Calculated properties

- AcNi2 [P6/mmm], (10-11) surface, no spin: PBE surface energy per unit area 0.9 J m⁻²
- Y2Ge3Cl12 [P-3], (01-11) surface: r²SCAN+D4 (remark: perhaps lowered by a distortion) surface energy per unit area 0.2 J m⁻²